Calculated properties

## F3HN4Zn8 in No. 21
MS1 results
remark: doubtful: the cell and its end members may not have kept one structure
mixing energy relative to Zn2NF and Zn2NH in the I41/amd structure: -6.075 meV atom⁻¹